Simulation summary

We ran HISS on the (110) face of In₂Tl₃I₅ (No. 12) (9.2 Å slab) (remark: doubtful: it includes the strain energy of another functional's geometry) and found that its E_surf is 0.13 J/m^2.

We ran rev-vdW-DF2 on the (001) face of Sn₂Au₃Ge₂ (No. 12) (18.7 Å slab) (remark: doubtful: it includes the strain energy of another functional's geometry) and found that its E_surf is 0.97 J/m^2.

We ran PBEsol on the (10-11) surface of Ta6V7 (R-3m) (4.3 Å film) and found that its E_surf is 3.00 J/m^2.

We ran SOGGA on the (10-10) face of CuS₂ (No. 166) (8.4 Å slab) (remark: doubtful: it includes the strain energy of another functional's geometry) and found that its E_surf is 0.47 J/m^2.

When the (001) surface of Mg5Pt6Al (Immm) (12.4 Å film) is calculated with r²SCAN+SOC (remark: doubtful: it includes the strain energy of another functional's geometry), the E_surf is 1.58 J/m^2.

When the (100) face of InCuAg₃ (No. 62) (7.0 Å slab) is calculated with PBEsol, the E_surf is 1.19 J/m^2.

When the (001) face of Pd₂Te (No. 139) (8.2 Å slab) is calculated with vdW-DF3-opt2, the E_surf is 1.35 J/m^2.

When the (110) surface of IrRhCoAl3 (P4mm) (6.2 Å film) is calculated with r²SCAN+rVV10, the E_surf is 2.48 J/m^2.

We ran PBEsol on the (100) face of Sn₂Ir₂Ba (No. 129) (4.5 Å slab) and found that its E_surf is 0.84 J/m^2.

We ran PBEsol on the (11-20) face of InIr₂O₆ (No. 162) (7.7 Å slab) (remark: doubtful: the cells may differ in a second way, such as a distortion that only some of them made, so their differences needn't come from the stated change) and found that its E_surf is 1.50 J/m^2.

We ran HISS on the (001) face of Au₄La (No. 139) (4.8 Å slab) (remark: doubtful: it includes the strain energy of another functional's geometry) and found that its E_surf is 0.89 J/m^2.

When the (110) surface of Hf2TaIr (P4/mmm) (9.2 Å film) is calculated with HSEsol (remark: doubtful: it includes the strain energy of another functional's geometry), the E_surf is 2.13 J/m^2.

When the (100) face of ordered Cd₀.₂Hg₀.₈S₀.₂Te₀.₈ (No. 44) (9.0 Å slab) is calculated with GAM (remark: doubtful: it includes the strain energy of another functional's geometry), the E_surf is 0.10 J/m^2.

We ran EAM (force field) on the (100) face of Pd₈Mg (No. 139) (12.4 Å slab) and found that its E_surf is 1.75 J/m^2.

We ran optB88-vdW on the (110) face of InCuAgHf (No. 216) (11.5 Å slab) (remark: doubtful: it includes the strain energy of another functional's geometry) and found that its E_surf is 1.28 J/m^2.

We ran SCAN+rVV10 on the (10-10) face of SrKSb (No. 194) (15.0 Å slab) (remark: doubtful: it includes the strain energy of another functional's geometry) and found that its E_surf is 0.99 J/m^2.

When the (010) face of Sc₃As₂S (No. 71) (5.3 Å slab) is calculated with LDA (remark: doubtful: it includes the strain energy of another functional's geometry), the E_surf is 0.89 J/m^2.

When the (001) face of AlFeGe (No. 129) (5.5 Å slab) is calculated with HSE06 (remark: doubtful: it includes the strain energy of another functional's geometry), the E_surf is 1.51 J/m^2.

When the (10-10) face of Fe₃CrNb₂ (No. 194) (4.2 Å slab) is calculated with PBEsol, the E_surf is 3.24 J/m^2.

When the (10-10) face of Bi₂SbTe (No. 166) (5.3 Å slab) is calculated with r2SCAN (remark: doubtful: it includes the strain energy of another functional's geometry), the E_surf is 0.20 J/m^2.

When the (11-20) surface of LaGa2Ge2 (P-3m1) (6.6 Å film) is calculated with PET-OMat-S (machine-learned potential), the E_surf is 0.69 J/m^2.

When the (001) face of YLiS₂ (No. 141) (11.0 Å slab) is calculated with MACE-MPA-0 (machine-learned potential), the E_surf is 0.50 J/m^2.

We ran r²SCAN+D3(BJ)-ATM on the (100) surface of In4AlPAs4 (I-4m2) (8.4 Å film) and found that its E_surf is 0.74 J/m^2.

When the (001) surface of Pt2Ni (I41/amd) (17.1 Å film) is calculated with PBEsol, the E_surf is 2.57 J/m^2.

When the (110) face of Ni₂Hf₃Si₄ (No. 12) (10.7 Å slab) is calculated with HISS+SOC (remark: doubtful: it includes the strain energy of another functional's geometry), the E_surf is 2.05 J/m^2.

When the (101) surface of Ta4Mo (I4/mmm) (9.5 Å film) is calculated with PET-OMAD-S (machine-learned potential), the E_surf is 3.03 J/m^2.

We ran r²SCAN+rVV10+SOC on the (010) face of AlZnZr₂ (No. 38) (8.4 Å slab) (remark: doubtful: it includes the strain energy of another functional's geometry) and found that its E_surf is 2.01 J/m^2.

We ran HSE12s on the (010) face of SnAg₄Pd (No. 12) (8.5 Å slab) (remark: doubtful: it includes the strain energy of another functional's geometry) and found that its E_surf is 0.82 J/m^2.

When the (110) face of MoV₂ (No. 139) (6.4 Å slab) is calculated with SevenNet-0 (machine-learned potential), the E_surf is 3.10 J/m^2.

We ran r2SCAN on the (11-20) surface of HfTaSi2C4 (P3m1) (6.5 Å film) and found that its E_surf is 1.76 J/m^2.

We ran PET-OMat-S (machine-learned potential) on the (001) face of Sn₂Ag₄Ba₃ (No. 12) (9.3 Å slab) and found that its E_surf is 0.36 J/m^2.

We ran optB88-vdW on the (11-20) face of ordered LaPtSb₀.₅P₀.₅ (No. 156) (4.4 Å slab) (remark: doubtful: it includes the strain energy of another functional's geometry) and found that its E_surf is 1.05 J/m^2.